First-principles data

Q: What does hybrid DFT (HSE06) give for the Ca-Ge pair (Ca_Y–Ge_Y) in C-type Y2O3 (charge +1, spin 1/2, on the Y site with 6 O at a mean 2.28 Å and the Y site with 6 O at a mean 2.28 Å, about C1 symmetry, nucleus: Y with 6 O at 2.19 to 2.43 Å, 2.29 Å from the atom with the most spin) (remark: the isotropic part lacks core polarization)?
A: The ⁸⁹Y HFC principal value (smallest in magnitude) is 6.38 MHz, the ⁸⁹Y principal hyperfine coupling constant (intermediate in magnitude) is 6.60 MHz and the ⁸⁹Y hyperfine A-tensor eigenvalue of largest magnitude is 6.95 MHz.